- luzonite-type In₀.₇₅Ga₀.₂₅As (No. 215), (210)-oriented surface, terminated by a half-occupied layer of InGa over As: r2SCAN+rVV10 surface energy γ 1.01 J/m2
- La₆SbO₁₂ (No. 148), (213̄1)-oriented surface, terminated by O over O and 2 O: r2SCAN meta-GGA surface energy γ 0.67 J/m2
- zinc selenite (ZnSeO₃) (No. 61), (010)-oriented surface, terminated by O over ZnO: r2SCAN meta-GGA surface energy γ 0.53 J/m2
- MgIrAsO6 (P-31c), (10-10) surface, ending in AsO2 (out of IrAsO4) over IrO2 (out of IrAsO4) and Mg2O4: r2SCAN meta-GGA surface energy γ 1.16 J/m2
- PbSb2O6-type manganese antimonate, (101̄1)-oriented surface, terminated by O over O and Sb: r2SCAN+U surface energy γ 1.08 J/m2
- Al₂ScY (No. 123), (102)-oriented surface, terminated by Al over YSc: r2SCAN meta-GGA surface energy γ 1.14 J/m2
- LiZnPO4·H2O (Pna21), (100) surface, ending in H (out of H2O) over OH (out of H2O), O, Zn and PO: r2SCAN meta-GGA surface energy γ 0.64 J/m2
- BaHfS3 (Pnma), (100) surface, ending in 2 S over Ba: r2SCAN meta-GGA surface energy γ 0.64 J/m2
- Al₈Fe₄Y (No. 139), (110)-oriented surface, terminated by a half-occupied layer of Fe over 2 Al: r2SCAN meta-GGA surface energy γ 2.00 J/m2
- zinc hexafluorostannate (ZnSnF₆) (No. 148), (011̄2)-oriented surface, terminated by a half-occupied layer of F over 2 F and ZnSn: r2SCAN meta-GGA surface energy γ 0.41 J/m2
- CuIn2PSe2 (I-4m2), (116) surface, ending in Se over CuIn2P: r2SCAN+rVV10 surface energy γ 0.65 J/m2
- silicon hexaboride (SiB₆) (No. 166), (101̄1)-oriented surface, terminated by Si over B: r2SCAN meta-GGA surface energy γ 1.75 J/m2
- TiSb2 (I4/mcm), (101) surface, ending in Sb over Ti: r2SCAN meta-GGA surface energy γ 0.94 J/m2
- CoCs₂O₃ (No. 64), (001)-oriented surface, terminated by a half-occupied layer of O over Co: r2SCAN+U surface energy γ 0.48 J/m2
- ScGeSe₃ (No. 36), (010)-oriented surface, terminated by Se over Se and Ge: r2SCAN+rVV10 surface energy γ 0.14 J/m2
- Pt₂Hf₂Mg (No. 127), (110)-oriented surface, terminated by a half-occupied layer of Mg over Hf: r2SCAN meta-GGA surface energy γ 1.82 J/m2
- Mg₉LaSr₂ (No. 166), (101̄1)-oriented surface, terminated by a half-occupied layer of La over Mg: r2SCAN meta-GGA surface energy γ 0.73 J/m2
- Ti3O2 (R-3c), (10-10) surface, ending in Ti3O2 over Ti3O2: r2SCAN meta-GGA surface energy γ 2.05 J/m2
- W₃U₂Si₄ (No. 14), (010)-oriented surface, terminated by UW over Si: r2SCAN meta-GGA surface energy γ 2.07 J/m2
- Ag₆BaF₁₂ (No. 166), (101̄1)-oriented surface, terminated by a half-occupied layer of BaF₂ over F: r2SCAN meta-GGA surface energy γ 0.46 J/m2
- Fe₂MgCu₃O₈ (No. 166), (112̄0)-oriented surface, terminated by a half-occupied layer of Cu₂O₄ over CuMgFe₂O₄: r2SCAN meta-GGA surface energy γ 1.30 J/m2
- LaYCuSi3 (Fmmm), (010) surface, ending in half a plane of LaY over CuSi3: r2SCAN meta-GGA surface energy γ 1.75 J/m2
- barium tetraphosphate (Ba₃P₄O₁₃) (No. 2), (21̄0)-oriented surface, terminated by O over O (out of 3 O), 2 O (out of 3 O) and 3 O: r2SCAN meta-GGA surface energy γ 0.55 J/m2
- Ru₂B₃ (No. 194), (0001)-oriented surface, terminated by a half-occupied layer of B over Ru, B and B: r2SCAN meta-GGA surface energy γ 3.73 J/m2